Simulation summary

Compound & Space group & System & Method & Remark & Result \\
\hline
Co2Cu2Al & Imm2 & (110) surface, 4.1 Å film & DFT (LDA) & - & density of states within about 0.2 eV of the Fermi level 0.849 states/eV per atom; spin polarisation near the Fermi level -48.66 %; largest spin moment on one atom 1.525 μB \\
TiNbGe$_{2}$Si$_{2}$(100) surface & C2, No. 5 & 4.3 Å film & DFT (PBE) & - & density of states within about 0.2 eV of the Fermi level 0.524 states/eV per atom \\
TiAl$_{4}$ & C2/m, No. 12 & - & DFT (LDA) & - & density of states within about 0.2 eV of the Fermi level 0.487 states/eV per atom \\
Ni$_{2}$P(10$\bar{1}$0) surface & P$\bar{6}$2m, No. 189 & 15.1 Å film & DFT (LDA) & - & density of states within about 0.2 eV of the Fermi level 0.580 states/eV per atom \\
TiAl$_{2}$ & - & (001) surface slab, about 12 Å thick, with Ga for the outermost Al & DFT (PBE) & - & density of states within about 0.2 eV of the Fermi level 0.483 states/eV per atom \\
HfSTe & P3m1 & sheet, 4 layers & rev-vdW-DF2 & doubtful: the differences between the cells may be largely numerical noise or rounding & density of states within about 0.2 eV of the Fermi level 0.162 states/eV per atom \\
B2 W$_{0.5}$Mo$_{0.5}$(110) surface & - & 17.8 Å film & DFT (LDA) & - & density of states within about 0.2 eV of the Fermi level 0.625 states/eV per atom \\
MnFeNi$_{2}$(100) surface & I$\bar{4}$m2, No. 119 & 5.2 Å film & DFT (LDA) & not the ground state; doubtful & density of states within about 0.2 eV of the Fermi level 1.277 states/eV per atom; spin polarisation near the Fermi level -39.73 %; largest spin moment on one atom 3.358 μB \\